## Sc$_2$Co$_3$Si [P6$_3$/mmc, hexagonal]
HISS results
density of states within about 0.4 eV of the Fermi energy: 0.455 states/eV per atom

## VNb$_2$TaC$_4$ [R-3m, rhombohedral], substitutional nitrogen impurity at the carbon site (N$_{C}$) (next to 3 Nb and 3 Ta), site fraction 1/16
DFT-r2SCAN results
density of states within about 0.4 eV of the Fermi energy: 0.386 states/eV per atom

## ZrCoZn$_4$ [Pmma, orthorhombic], neutral cobalt vacancy (V$_{Co}$), periodic cell with 24 atoms
DFT-r2SCAN results
density of states within about 0.4 eV of the Fermi energy: 0.503 states/eV per atom

## Pd2Sn [P-62m]
BEEF-vdW results
density of states within about 0.4 eV of the Fermi energy: 0.307 states/eV per atom

## D022 niobium trialuminide [I4/mmm, tetragonal], substitutional calcium impurity at the niobium site (Ca$_{Nb}$), site fraction 1/9
DFT-r2SCAN results
density of states within about 0.4 eV of the Fermi energy: 0.199 states/eV per atom

## BaNi$_2$Al$_9$ [P6/mmm, hexagonal], substitutional zinc impurity at the nickel site (Zn$_{Ni}$), site fraction 1/4
rev-vdW-DF2 results
density of states within about 0.4 eV of the Fermi energy: 0.412 states/eV per atom

## Sr2IrZn7 [P-4m2]
vdW-DF results
density of states within about 0.4 eV of the Fermi energy: 0.451 states/eV per atom

## Lu$_5$Rh$_3$ [P6$_3$/mcm, hexagonal]
r2SCAN+SOC results
density of states within about 0.4 eV of the Fermi energy: 0.650 states/eV per atom

## CaYPd$_5$Si$_2$ [P4/mmm, tetragonal], neutral palladium vacancy (V$_{Pd}$) (12-fold site), periodic cell with 36 atoms
DFT-r2SCAN results
density of states within about 0.4 eV of the Fermi energy: 0.447 states/eV per atom

## La$_2$Pd$_5$Zn$_2$ [P4/mmm, tetragonal], neutral zinc vacancy (V$_{Zn}$), periodic cell with 36 atoms
r2SCAN+SOC results
density of states within about 0.4 eV of the Fermi energy: 0.416 states/eV per atom

## La$_2$Ag$_3$CuAl$_4$ [C222, orthorhombic], substitutional strontium impurity at the lanthanum site (Sr$_{La}$), site fraction 1/6
r2SCAN+SOC results
density of states within about 0.4 eV of the Fermi energy: 0.538 states/eV per atom

## Al$_5$BN$_3$As$_3$ [P3m1, trigonal], substitutional silicon impurity at the arsenic site (Si$_{As}$) (site 3 of 3), site fraction 1/12
DFT-PBEsol results
density of states within about 0.4 eV of the Fermi energy: 0.164 states/eV per atom

## Mo$_4$GaS$_8$ [F-43m, cubic], substitutional selenium impurity at the sulfur site (Se$_{S}$) (3-fold site), 12.5% Se substitution
rSCAN results
remark: doubtful: the cells may differ in a second way, such as a distortion that only some of them made, so their differences needn't come from the stated change
density of states within about 0.4 eV of the Fermi energy: 0.393 states/eV per atom

## SrZn$_4$Si$_3$ [P4/mmm, tetragonal], neutral silicon on the zinc site (Si$_{Zn}$), periodic cell with 32 atoms
DFT-r2SCAN results
density of states within about 0.4 eV of the Fermi energy: 0.184 states/eV per atom

## Hf$_3$Rh$_4$In [R-3m, rhombohedral], neutral hafnium vacancy (V$_{Hf}$) (8-fold site), periodic cell with 32 atoms
HISS results
density of states within about 0.4 eV of the Fermi energy: 0.524 states/eV per atom

## SrLaAuIn [F-43m, cubic], neutral lanthanum on the indium site (La$_{In}$), periodic cell with 32 atoms
optB88-vdW results
density of states within about 0.4 eV of the Fermi energy: 0.757 states/eV per atom

## Y$_2$IrPd$_3$Ga$_4$ [P-4m2, tetragonal], substitutional platinum impurity at the iridium site (Pt$_{Ir}$), site fraction 1/4
rMGGAC results
density of states within about 0.4 eV of the Fermi energy: 0.516 states/eV per atom

## Sn$_4$S$_7$Te [Pm, monoclinic]
r2SCAN+D3(BJ) results
density of states within about 0.4 eV of the Fermi energy: 0.084 states/eV per atom

## Ba$_2$MgAu$_4$Si$_3$ [P-4m2, tetragonal], neutral magnesium on the silicon site (Mg$_{Si}$) (4-fold site), periodic cell with 40 atoms
r2SCAN+SOC results
density of states within about 0.4 eV of the Fermi energy: 0.420 states/eV per atom

## Sr$_4$TaTi$_3$O$_{12}$ [Im-3m, cubic], neutral oxygen vacancy (V$_{O}$) (next to 2 Ti), periodic cell with 40 atoms
r2SCAN+rVV10 results
density of states within about 0.4 eV of the Fermi energy: 0.248 states/eV per atom

## TaMo$_4$CN$_4$ [P3m1, trigonal]
PBEsol+SOC results
density of states within about 0.4 eV of the Fermi energy: 0.397 states/eV per atom

## CsCl-type ruthenium monosilicide, substitutional chromium impurity at the ruthenium site (Cr$_{Ru}$), site fraction 1/16
DFT-r2SCAN results
remark: doubtful
density of states within about 0.4 eV of the Fermi energy: 0.252 states/eV per atom

## Pd$_7$Cu [Fm-3m, cubic]
DFT-HSE06 results
density of states within about 0.4 eV of the Fermi energy: 0.960 states/eV per atom

## SrAg$_4$Ge$_2$ [P2/m, monoclinic], neutral germanium vacancy (V$_{Ge}$), periodic cell with 28 atoms
DFT-r2SCAN results
density of states within about 0.4 eV of the Fermi energy: 0.330 states/eV per atom